DFT results

| crystal | symmetry | experiment | functional | result |
|---|---|---|---|---|
| V2N | Pnnm | V2N (P-31m): density = 5.99 g/cm³ | DFT (r2SCAN) | crystallographic density Dx 6.22 g cm⁻³; cohesive energy (E_coh) 5.79 eV atom⁻¹; density of states at the Fermi level 0.596 per eV per atom |
| Nb1 O4 Ti1 | Cmmm, #65 | - | DFT (PBEsol) | V/N 11.0 Å³ per atom |
| Ca4 Mn1 Te5 | I-4, #82 | - | r2SCAN+rVV10 | B0 30 GPa |
| GaHf4N3 | P63/mmc | - | DFT (r2SCAN) | V/N 13.5 Å³ per atom |
| Y2MgSe4 spinel | - | - | r2SCAN's bands fitted to HSE06's (with spin-orbit coupling) | electronic band gap used (HSE06 hybrid functional, spin-orbit effects included) 2.04 eV |
| Ba1 O4 Sn3 | P-62c, #190 | - | DFT (r2SCAN) | r2SCAN Boltzmann-transport lattice thermal conductivity κl along the best-conducting direction at 300 K 6.88 W/(m·K) |
| LaP3O9 | C2221 | LaP3O9 (amorphous): density = 3.26 g/cm³ (melt-quenched glass) | hybrid DFT (HSE06) | theoretical smallest direct gap 7.53 eV; crystallographic density Dx 3.40 g cm⁻³; energy relative to the most stable decomposition products -14 meV atom⁻¹ |
| RbAu4Bi4 | P42/nmc | - | r2SCAN+rVV10 | V/N 28.0 Å³ per atom |
| Ba1 In2 O4 | P21/c, #14 | - | DFT (r2SCAN) | G 47 GPa; modulus of elasticity 126 GPa |
| Rb1 Te2 Y1 | P63/mmc, #194 | - | hybrid DFT (HSE06) | theoretical VBM–CBM gap 2.09 eV |
| Ga2 P2 Sr1 | R-3m, #166 | - | evGW0 | theoretical VBM–CBM gap 0.77 eV |
| TaV2C | Cmcm | - | the bands' velocities (r2SCAN, with PBEsol's spin-orbit correction) | r2SCAN plasma frequency 3.90 eV |